{"compound": "Ga3AsPN", "space_group": "P2_1", "method": "PBEsol", "energy of mixing from Ga3P2N and Ga3As2N in the Cmc21 structure [meV/atom]": 2.521}